DFT results

Task: estimate the LAK on r2SCAN geometries result for a Zn atom (bonded to 4 O; 3.81 Å from the defect) at an O vacancy holding two H (charge +2; as one H on metal and a hydroxyl; the missing O was bonded to 1 In, 1 Ga and 2 Zn; nearest metals Ga at 1.7 Å, Zn at 2.1 Å, Zn at 2.3 Å, In at 2.8 Å and Ga at 3.5 Å) in amorphous In-Ga-Zn oxide (In:Ga:Zn = 1:3:2) (remark: such values missed their lab check; a learned potential made the glass).
Answer: quadrupole coupling C_Q of ⁶⁷Zn 27.1 MHz

Task: estimate the r2SCAN result for a Zn atom (bonded to 4 O at 1.97 to 2.01 Å) in a-In-Zn-O (cation ratio In:Zn = 1:3) (quenched, defect-free, sample ID 2) (remark: such values missed their lab check; a learned potential made the glass).
Answer: quadrupole coupling C_Q of ⁶⁷Zn 12.1 MHz and field-gradient asymmetry η 0.41

Q: What does LAK on r2SCAN geometries give for a Zn atom (bonded to 4 O at 1.91 to 1.97 Å) in amorphous Ga-Zn oxide (Ga:Zn = 1:5) (defect-free, quenched sample 1) (remark: such values missed their lab check; a learned potential made the glass)?
A: The quadrupole coupling C_Q of ⁶⁷Zn is -19.1 MHz.

Q: What does LAK on r2SCAN geometries give for a Zn atom (bonded to 4 O; 3.23 Å from the defect) at interstitial H (charge +1; as a hydroxyl; nearest metals Zn at 2.3 Å, Zn at 2.4 Å, Ga at 2.5 Å, Zn at 2.5 Å and Zn at 2.6 Å) in amorphous Ga-Zn oxide (Ga:Zn = 1:2) (remark: such values missed their lab check; a learned potential made the glass)?
A: The quadrupole coupling C_Q of ⁶⁷Zn is 12.1 MHz.

Task: estimate the LAK on r2SCAN geometries result for a Zn atom (bonded to 4 O; 3.58 Å from the defect) at interstitial H (charge -1; as H on metal; nearest metals Zn at 1.7 Å, In at 1.8 Å, In at 2.7 Å, Zn at 3.3 Å and In at 3.4 Å) in amorphous In-Ga-Zn oxide (In:Ga:Zn = 1:3:6) (remark: such values missed their lab check; a learned potential made the glass; usually not the lowest form at this charge).
Answer: quadrupole coupling C_Q of ⁶⁷Zn -26.4 MHz

Task: estimate the r2SCAN result for a Zn atom (bonded to 4 O; 3.97 Å from the defect) at an O vacancy holding two H (charge +2; as one H on metal and a hydroxyl; the missing O was bonded to 4 Zn; nearest metals Zn at 2.0 Å, Zn at 2.3 Å, Zn at 2.3 Å, Zn at 2.3 Å and Zn at 3.5 Å) in a-In–Ga–Zn–O with cation ratio In:Ga:Zn = 1:1:4 (remark: such values missed their lab check; a learned potential made the glass).
Answer: quadrupole coupling C_Q of ⁶⁷Zn -15.9 MHz and field-gradient asymmetry η 0.30

Q: What does LAK on r2SCAN geometries give for a Zn atom (bonded to 5 O at 1.90 to 2.48 Å) in low-density amorphous InGaZnO$_{4}$ (5.53 g/cm³) (quenched, defect-free, sample ID 2) (remark: such values missed their lab check; a learned potential made the glass)?
A: The quadrupole coupling C_Q of ⁶⁷Zn is 34.0 MHz.

Q: What does HSE06 on r2SCAN geometries give for a Zn atom (bonded to 4 O; 1.99 Å from the defect) at an O vacancy (charge +2; the missing O was bonded to 1 In and 3 Zn; nearest metals Zn at 2.0 Å, Zn at 2.0 Å, Zn at 2.3 Å, In at 2.7 Å and In at 3.3 Å) in a-In-Zn-O (cation ratio In:Zn = 2:1) (remark: such values missed their lab check; a learned potential made the glass)?
A: The quadrupole coupling C_Q of ⁶⁷Zn is -22.5 MHz.

Q: What does r2SCAN give for a Zn atom (bonded to 4 O at 1.89 to 2.00 Å) in a-In–Ga–Zn–O with cation ratio In:Ga:Zn = 1:1:2 (quenched, defect-free, sample ID 6) (remark: such values missed their lab check; a learned potential made the glass; the sign means little, as η is near 1)?
A: The quadrupole coupling C_Q of ⁶⁷Zn is -11.9 MHz and the field-gradient asymmetry η is 0.95.

Q: What does LAK on r2SCAN geometries give for a Zn atom (bonded to 4 O; 3.77 Å from the defect) at interstitial H (charge -1; as H on metal; nearest metals Zn at 1.6 Å, Zn at 1.9 Å, Ga at 2.2 Å, Ga at 3.0 Å and Ga at 3.1 Å) in a-Ga-Zn-O (cation ratio Ga:Zn = 1:1) (remark: such values missed their lab check; a learned potential made the glass; usually not the lowest form at this charge)?
A: The quadrupole coupling C_Q of ⁶⁷Zn is -23.9 MHz.

Q: What does HSE06 on r2SCAN geometries give for a Zn atom (bonded to 4 O; 3.85 Å from the defect) at an O vacancy (charge 0; the missing O was bonded to 4 In; nearest metals In at 1.5 Å, In at 2.1 Å, In at 2.2 Å, In at 2.6 Å and Zn at 3.7 Å) in a-In–Ga–Zn–O with cation ratio In:Ga:Zn = 5:1:6 (remark: such values missed their lab check; a learned potential made the glass)?
A: The quadrupole coupling C_Q of ⁶⁷Zn is 19.2 MHz.

Task: estimate the LAK on r2SCAN geometries result for a Zn atom (bonded to 5 O; 3.29 Å from the defect) at an O vacancy holding two H (charge 0; as two H on metals; the missing O was bonded to 1 In, 2 Ga and 1 Zn; nearest metals Ga at 1.8 Å, Ga at 2.1 Å, In at 2.1 Å, Zn at 2.6 Å and Zn at 3.6 Å) in a-In–Ga–Zn–O with cation ratio In:Ga:Zn = 1:2:1 (remark: such values missed their lab check; a learned potential made the glass).
Answer: quadrupole coupling C_Q of ⁶⁷Zn -18.0 MHz